{"formula": "otherwise H-terminated Si(111)", "case": "band of the rock of SiH3 bonded to Si (2 modes per cell) at the reacting site after the step SiH4(g) → SiH3* + H* (at two neighbouring top atoms (bare Si and bare Si)), 1.2 nm² supercell", "xc": "PBEsol", "remark": "not checked against measurements; the product may have lower forms", "infrared intensity (per cell, field normal to the surface) [km/mol]": 0.0}